Calculated properties

At the PET-MAD-S 1.6 (machine-learned potential) level, a sheet of CdI2 shows a min. optical phonon freq. at Γ (imag. as negative) of 50.56 1/cm.
According to LDA, ordered Ga0.5Al0.5N in R3m, rhombohedral (R3m order with 12% unlike pairs) (remark: doubtful: it includes the strain energy of another functional's geometry) has a ΔE relative to the R3m ordered structure (38% unlike pairs) of 0.999 meV per atom.
At the LDA level, MnMgSSe in Pmm2, orthorhombic (remark: not the ground state) shows a hole effective mass (harmonic mean over directions) of 0.395 m0 and a largest atomic spin magnetic moment of 4.680 μB.
According to PBEsol, ordered Sn0.4Si0.6 in C2/m, monoclinic (+2.4% shear strain between [001] and [010]) has a ΔE vs. the undeformed cell of 2.212 meV per atom and a shearing stress (τ) of 1.185 GPa.